Computed values

Formula & Symmetry & System & Functional & Remark & Result \\
\hline
barium zirconium titanium oxide (Ba$_2$ZrTiO$_6$) & Fm-3m, #225 & neutral native Ti interstitial, 30-atom simulation cell & r2SCAN+D3(BJ)-ATM & doubtful: the moment doesn't fit the electron count, so bands are partly filled on this k-mesh & total spin moment per cell 1.592 μ_B; maximum site-projected spin moment 0.403 μ_B \\
Ga8 Se7 Te1 & P1, #1 & Cl on the Se site (site 3 of 7), 1 of 14 replaced & mTASK & doubtful & total spin moment per cell 1 μ_B; maximum site-projected spin moment 0.192 μ_B \\
CaF$_2$ (calcium fluoride) & P-62m, #189 & neutral Ca-site vacancy (site 1 of 2), 27-atom simulation cell & r2SCAN+D3(BJ) & - & total spin moment per cell 2 μ_B; maximum site-projected spin moment 0.280 μ_B \\
hafnium zirconium titanium sulfide (Hf$_2$ZrTiS$_8$) & P3m1, #156 & neutral S-site vacancy (site 8 of 8), 36-atom simulation cell & rVV10 & doubtful & total spin moment per cell 0.160 μ_B; maximum site-projected spin moment 0.023 μ_B \\
niobium vanadium oxide (NbV$_3$O$_8$) & Cm, #8 & Fe on the vanadium site (site 2 of 3), 16.7% Fe doping & HSE12 & - & total spin moment per cell 9 μ_B; maximum site-projected spin moment 3.426 μ_B \\
magnesium metagermanate ilmenite & - & Ru on the Ge site, 12.5% Ru doping & rSCAN & - & total spin moment per cell 2 μ_B; maximum site-projected spin moment 1.554 μ_B \\
PdF4 & I41md & Ir substituting for Pd, 1 in 8 & r2SCAN & - & total spin moment per cell 1 μ_B; maximum site-projected spin moment 0.624 μ_B \\
silver vanadium telluride (Ag$_3$VTe$_4$) & Pmn2$_1$, #31 & I on the Te site (site 3 of 3), 1 of 16 replaced & r2SCAN & - & total spin moment per cell 1.038 μ_B; maximum site-projected spin moment 1.706 μ_B \\
silver copper manganese selenide (AgCu$_2$MnSe$_4$) & I-42m, #121 & Ni on the Mn site, 1 of 4 replaced & HSE06 & - & total spin moment per cell 7.056 μ_B; maximum site-projected spin moment 4.136 μ_B \\
wolframite-type zinc molybdate & - & Pd on the Zn site, 1 of 4 replaced & PBEsol & doubtful: the moment doesn't fit the electron count, so bands are partly filled on this k-mesh & total spin moment per cell 1.781 μ_B; maximum site-projected spin moment 0.909 μ_B \\
ramsdellite titanium dioxide & - & Cu on the Ti site, 1 of 8 replaced & PBEsol & - & total spin moment per cell 1 μ_B; maximum site-projected spin moment 0.375 μ_B \\
NiTa2O6 & P42/mnm & Cr substituting for Ni, 25% Cr & MS0 & doubtful: the moment doesn't fit the electron count, so bands are partly filled on this k-mesh & total spin moment per cell 8.667 μ_B; maximum site-projected spin moment 2.974 μ_B \\
intermetallic ScMnPt$_2$ & P4/mmm, #123 & Mo on the Mn site, 1 of 8 replaced & MS-B86bl & doubtful & total spin moment per cell 29.87 μ_B \\
RhGaSe3 & - & neutral Ga vacancy in a sheet, 20-atom cell & PBEsol+SOC & - & total spin moment per cell 0.966 μ_B; maximum site-projected spin moment 0.233 μ_B; maximum absolute site-resolved orbital moment m$_{orb}$ 0.016 μ_B \\
lithium tin iodide (Li$_2$SnI$_4$) & P-1, #2 & neutral I-site vacancy (5-fold site), 35-atom simulation cell & r2SCAN & - & total spin moment per cell 1 μ_B; maximum site-projected spin moment 0.204 μ_B \\
La2Sn2O7 & Fd-3m & Nb substituting for Sn, 1 in 8 & r2SCAN & - & total spin moment per cell 1 μ_B; maximum site-projected spin moment 0.546 μ_B \\